crystal & space group & system & theory & remark & result \\
\hline
C$_{26}$H$_8$Cl$_2$F$_{14}$N$_2$O$_4$ & P$\bar{1}$ & - & HSE06+D3(BJ) & without LO-TO splitting & maximum zone-center phonon frequency (no LO-TO splitting) 3236 cm⁻¹ \\
NbS & I4$_1$md & - & hybrid DFT (HSE06) & doubtful: it includes the strain energy of another functional's geometry & ΔH$_f$ -1.07 eV/atom \\
Sb$_2$InSn & P4/mmm & (001) plane strained biaxially by -3% & r²SCAN-L & doubtful: the k-mesh, or the interpolation on it, may be too coarse & DOS within ~0.2 eV of E$_F$ 0.478 states/eV per atom; mean carrier speed at the Fermi energy 9.151 10⁵ m/s \\
Nb$_7$Ni & Im$\bar{3}$m & - & WC & - & cell volume per atom 16.8 A^3/atom \\
TiTa$_2$C & Cmmm & in the unit cell of ZrTa$_2$C & SCAN & - & DOS within ~0.2 eV of E$_F$ 0.679 states/eV per atom; mean carrier speed at the Fermi energy 3.226 10⁵ m/s \\
MgSn$_2$As$_2$ & R$\bar{3}$m & - & PBEsol+SOC & - & DOS within ~0.2 eV of E$_F$ 0.271 states/eV per atom \\
La$_2$PdPtGe$_2$N$_2$ & P$\bar{4}$m2 & - & PET-OMat-S (machine-learned potential) & without LO-TO splitting & maximum zone-center phonon frequency (no LO-TO splitting) 606 cm⁻¹ \\
Fe$_3$Ga & Immm & - & PBEsol+SOC & - & net spin moment 1.66 μ_B/atom \\